{"compound": "Cu₂Nb", "space_group": "Immm", "method": "hybrid DFT (HSE06)", "lowest zone-centre optic mode frequency (negative when imaginary) [cm^-1]": 116.4}
{"compound": "Hf₂N₄VZr", "space_group": "Pmm2", "method": "DFT (PBEsol)", "lowest zone-centre optic mode frequency (negative when imaginary) [cm^-1]": 130.4}
{"compound": "AgCo₇", "space_group": "Fm3̄m", "system": "fixed Co₇Cu cell", "method": "DFT (r2SCAN)", "lowest zone-centre optic mode frequency (negative when imaginary) [cm^-1]": 107.6}
{"compound": "orthorhombic silver aluminate", "system": "+1.5% axial strain in the [001] direction", "method": "DFT (PBEsol)", "lowest zone-centre optic mode frequency (negative when imaginary) [cm^-1]": 47.38}
{"compound": "ordered HfS₁.₅Se₀.₅", "space_group": "Pm", "method": "rVV10", "lowest zone-centre optic mode frequency (negative when imaginary) [cm^-1]": 53.47}
{"compound": "HgSeSn₃Te₃", "space_group": "Amm2", "method": "DFT (PBEsol)", "lowest zone-centre optic mode frequency (negative when imaginary) [cm^-1]": 25.57}
{"compound": "AgAl₂GaIr₂Ti₃", "space_group": "Amm2", "method": "DFT (PBEsol)", "lowest zone-centre optic mode frequency (negative when imaginary) [cm^-1]": 86.39}
{"compound": "AgBr₂Rb", "space_group": "R3̄m", "system": "fixed RbKBr₂ cell", "method": "DFT (LDA)", "lowest zone-centre optic mode frequency (negative when imaginary) [cm^-1]": -29.45, "mean electronic dielectric constant ε∞": 3.665, "directionally averaged long-wavelength refractive index": 1.915, "linear birefringence (e-ray index minus o-ray index)": -0.135}
{"compound": "AgCuGeTe₄Zn", "space_group": "I4̄", "system": "-0.75% equibiaxial strain in (001)", "method": "MACE-MPA-0 (machine-learned potential)", "lowest zone-centre optic mode frequency (negative when imaginary) [cm^-1]": 37.95}
{"compound": "SnGeSi4", "space_group": "P3m1", "method": "GFN1-xTB (tight binding)", "lowest zone-centre optic mode frequency (negative when imaginary) [cm^-1]": 28.23}
{"compound": "Ba2Zn2SiIn", "space_group": "P-6m2", "method": "MACE-MPA-0 (machine-learned potential)", "lowest zone-centre optic mode frequency (negative when imaginary) [cm^-1]": 48.36}
{"compound": "ordered Sr₀.₇₅Ca₀.₂₅H₂", "space_group": "I4/mmm", "method": "HSE12s", "lowest zone-centre optic mode frequency (negative when imaginary) [cm^-1]": 118.9}